Simulation summary

hexagonal IrSb (P6₃/mmc), structure optimized with r2SCAN; r2SCAN + spin-orbit coupling + Boltzmann transport with a constant relaxation time (remark: the same calculation in r2SCAN missed its lab check on Hall coefficients for a constant mean free path; the lattice has imaginary phonons at 295 K in one or more functionals; a component's sign depends on the scattering that is assumed); ordinary weak-field Hall coefficient at 295 K (negative if electron-like) (field along a) 0.529 ×10⁻¹⁰ m³/C; ordinary weak-field Hall coefficient at 295 K (negative if electron-like) (field along c) 1.76 ×10⁻¹⁰ m³/C; ordinary weak-field Hall coefficient at 295 K (negative if electron-like) (averaged over directions) 0.941 ×10⁻¹⁰ m³/C